Ba2ZrTiO6 in P4/mmm, -2% uniaxial strain along [001] / DFT (r2SCAN) / average lateral strain 0.481 %
AuCuCd2Pb2 in F222, +3% uniaxial strain along [001] / DFT-PBE (remark: doubtful) / average lateral strain -0.783 %
TaNbCN in P3m1, #156, +1.5% axial strain in the [0001] direction / DFT-PBEsol / average lateral strain -0.626 %
PbCdSSe in P3m1, +1% uniaxial strain along [11-20] / DFT (r2SCAN) / average lateral strain -0.336 %
In₂GaAlN₄ in P3m1, #156, +2.4% axial strain in the [0001] direction / DFT-PBEsol / average lateral strain -0.577 %
La₂AuAgAl₆ in P4mm, #99, +2% axial strain in the [010] direction / DFT-PBEsol / average lateral strain -0.505 %
Sc₂Ge₂Te₅ in P3̄m1, #164, -1.2% axial strain in the [112̄0] direction / rev-vdW-DF2 / average lateral strain 0.276 %
wurtzite AlN in P63mc, -3% uniaxial strain along [11-20] / DFT-PBE / average lateral strain 0.696 %
Nb₃AlC₂ in P6₃/mmc, #194, -1.5% axial strain in the [0001] direction / DFT-PBEsol / average lateral strain 0.401 %
GaScO₃ in R3c, #161, -1.6% axial strain in the [112̄0] direction / DFT-PBE / average lateral strain 0.571 %
NbMoN₂ in P6₃/mmc, #194, +0.8% axial strain in the [0001] direction / DFT-PBE / average lateral strain -0.179 %
Ge₃Si₃N₈ in R3, #146, +0.75% axial strain in the [0001] direction / DFT-PBEsol / average lateral strain -0.148 %
Mo₂S₃Se in P3m1, #156, +1% axial strain in the [11̄00] direction / PBE+D3(BJ) / average lateral strain -0.179 %
Au₄CuAgSn₆ in P3m1, #156, +1% axial strain in the [0001] direction / DFT-PBEsol / average lateral strain -0.288 %
HfZr2CN2 in P3m1, -1.2% uniaxial strain along [0001] / DFT-PBEsol / average lateral strain 0.307 %
hexagonal BaTiO₃ in P6₃/mmc, #194, +1% axial strain in the [11̄00] direction / DFT-PBE / average lateral strain -0.231 %
NaAgO in I4/mmm, -2% uniaxial strain along [001] / DFT-PBE / average lateral strain 0.382 %
MoSSe in P3̄m1, #164, +3% axial strain in the [0001] direction / PBE+D3(BJ) / average lateral strain -0.109 %
rhombohedral KNbO₃ in R3m, #160, +1% axial strain in the [0001] direction / DFT-PBE / average lateral strain -0.159 %
Cu3S2Se in P-6m2, -2.4% uniaxial strain along [0001] / DFT-PBEsol (remark: doubtful) / average lateral strain 0.486 %
Cs₂HF in R3̄m, #166, -1.2% axial strain in the [0001] direction / DFT-PBE / average lateral strain 0.353 %
GeTiO₄ in P3̄m1, #164, +2.25% axial strain in the [112̄0] direction / DFT-PBEsol / average lateral strain -0.889 %
Ti₅Al₂C₃ in R3̄m, #166, +1% axial strain in the [11̄00] direction / DFT-PBEsol / average lateral strain -0.180 %
TiZnGa₂ in P4/mmm, #123, +1% axial strain in the [001] direction / DFT-PBE / average lateral strain -0.220 %
Hf₅C₂N₃ in I4/mmm, #139, -1.2% axial strain in the [001] direction / DFT-PBEsol / average lateral strain 0.180 %
Hf₅CuSn₃ in P6₃/mcm, #193, +2.4% axial strain in the [0001] direction / DFT-PBEsol / average lateral strain -0.451 %
SnSi₅C₆ in R3, #146, -0.75% axial strain in the [11̄00] direction / DFT-PBE / average lateral strain 0.116 %
NiAs-type SnCu in P6₃/mmc, #194, +2.25% axial strain in the [0001] direction / DFT-PBE / average lateral strain -0.507 %
ilmenite-type CaSnO₃, +0.5% axial strain in the [0001] direction / DFT-PBEsol / average lateral strain -0.107 %
PbCdF₄ in P4/mmm, #123, +1.5% axial strain in the [110] direction / DFT-PBE / average lateral strain -0.427 %
CdZn₄SSe₄ in R3m, #160, -0.75% axial strain in the [0001] direction / DFT-PBE / average lateral strain 0.199 %
berlinite (AlPO4) in P3121, -1.5% uniaxial strain along [11-20] / DFT-PBEsol / average lateral strain 0.200 %